Calculated properties

crystal, symmetry, case, theory, remark, CBM effective mass [m0]
CaTlSCl, R3m, "2D sheet, 2 layers thick", HSE06 hybrid DFT, -, 0.89
BaN3Cl, P21/m, -, r2SCAN meta-GGA, -, 1.03
Mg2Zn8Se8TeS, C2, -, r2SCAN meta-GGA, -, 0.15
PtS2, R-3m, "2D sheet, 1 ML", SCAN, -, 0.38
ordered HfS1.75Se0.25, Cm, "2D sheet, 1 ML", rVV10, doubtful, 0.44
Y3AlN4, Pm-3m, -, HSE06 hybrid DFT, -, 0.11
Zr2N2O, I4/mmm, -, DFT-LDA, doubtful, 0.31
BaSnPbTe3, C2/m, -, DFT (PBEsol), -, 0.17